Computed values

formula, space group, system, theory, remark, ¹⁷O isotropic hyperfine coupling constant [MHz], anisotropic part b of the ¹⁷O hyperfine interaction (A∥ = a_iso + 2b) [MHz]
α-quartz SiO2, P3221, "Ga–H complex (Ga_{Si}–H_{i}), charge -1, spin 1/2, about C1 symmetry, nucleus: O with 1 Si at 1.57 Å and 1 Ga at 1.82 Å, 1.82 Å from the atom with the most spin", r²SCAN on HSE06 geometries, this charge is never the stable one; in a test radical the isotropic part was over 25% off the all-electron value, -95.4, -10.7